Simulation summary

crystal; space group; system; functional; remark; result
SnAt2; P63mc; 2D form, 1L; r2SCAN; -; conduction-band effective mass 0.20 m_0
Pd4Te; Fdd2; -; TM; doubtful: it includes the strain energy of another functional's geometry; ΔH_f -0.24 eV atom⁻¹
UAl3; Pm-3m; -; r2SCAN; "not the ground state; doubtful"; average Fermi velocity 3.945 10⁵ m/s
Nb2Ge; I4/mcm; niobium-site titanium (Ti_Nb), site fraction 1/16; PET-OMAD-S (machine-learned potential); -; substitution energy E_sub -0.32 eV
MgTaN2; I41/amd; (101) surface, 3.8 Å film; r²SCAN+SOC; -; surface energy 2.54 J m-2
AlGaSb2O8; Cm; -; HSE06; -; enthalpy of mixing ΔH_mix from the C2/m end members GaSbO4 and AlSbO4 4.503 meV/atom
Ga3NPAs; P3m1; neutral missing gallium atom (v_Ga) (site 4 of 6), 36-site supercell, all Δμ = 0 relative to the elemental phases; PBEsol; -; formation enthalpy 2.59 eV
VPd2; Immm; -; HSE06; -; "density of states N(E) averaged over approximately E_F ± 0.2 eV 0.629 states/eV per atom; average Fermi velocity 5.389 10⁵ m/s"
ZnGaSnSb3; Imm2; neutral tin on the gallium site (Sn_Ga), 30-site supercell, all Δμ = 0 relative to the elemental phases; r²SCAN+SOC; doubtful: it includes the strain energy of another functional's geometry; formation enthalpy 0.84 eV
(110) Sc4Ni5Zn surface; P4/mmm; 6.6 Å slab; HSEsol; -; calculated band gap 0.00 eV
HfSnGe2O8; C2/m; -; DD-RSH-CAM; -; "calculated largest E_g near the Fermi energy 5.227 eV; calculated E_gap (HOMO-LUMO) 5.227 eV"
Sc2HfIr9; P4/mmm; neutral hafnium on the iridium site (Hf_Ir) (site 2 of 4), 24-site supercell, all Δμ = 0 relative to the elemental phases; MACE-MPA-0 (machine-learned potential); -; formation enthalpy -0.59 eV
Ge11Si; P31m; neutral Ge vacancy (site 2 of 5), 72-atom cell, Ge-rich; optB88-vdW; doubtful: it includes the strain energy of another functional's geometry; formation enthalpy 1.45 eV
Sc8CS4; R-3m; -; HSE06; -; B_0 89 GPa
LaScPd6; P4/mmm; -; r²SCAN+SOC; -; density of states N(E) averaged over approximately E_F ± 0.4 eV 0.416 states/eV per atom
(001) wolframite-type FeMoO4 surface; -; 7.3 Å slab; HSE06; doubtful: the cells may be in different spin or electronic states, so their differences needn't come from the stated change; E_vac − E_VBM 6.59 eV
(101) LuPb2 surface; I4/mmm; 10.9 Å slab; MS-B86bl; doubtful; density of states N(E) averaged over approximately E_F ± 0.2 eV 0.826 states/eV per atom
Rb2NaRuF6; Fm-3m; (110) surface, 9.0 Å film; PBEsol; -; work function φ 3.93 eV
C49 ZrSi2; -; zirconium-site scandium (Sc_Zr), 25% Sc-doped; r2SCAN; -; "a-axis lattice constant 3.697 Å; unit-cell edge length b 14.88 Å; lattice parameter c 3.658 Å; avg. dopant–NN distance (10 neighbors) 2.810 Å; relative change in volume per atom 0.099 %"
Ta2Mo; I4/mmm; (110) surface, 11.3 Å film; PBEsol; -; density of states N(E) averaged over approximately E_F ± 0.2 eV 0.896 states/eV per atom
ZrPd6Ga; P4/mmm; -; HSE06; -; density of states N(E) averaged over approximately E_F ± 0.4 eV 0.222 states/eV per atom
Cd6S2Se3Te; P31m; -; DSH; -; "calculated largest E_g near the Fermi energy 2.238 eV; calculated E_gap (HOMO-LUMO) 2.238 eV"
VRh6Ga; P4/mmm; rhodium-site ruthenium (Ru_Rh) (next to 8 Rh and 4 V), site fraction 1/24; r2SCAN; -; density of states N(E) averaged over approximately E_F ± 0.4 eV 0.851 states/eV per atom
BaGa4Al3; P4/mmm; -; PBEsol; -; "elastic stiffness coefficient c33 128.1 GPa; elastic stiffness coefficient c44 44.59 GPa; Poisson's ratio (Hill) 0.246"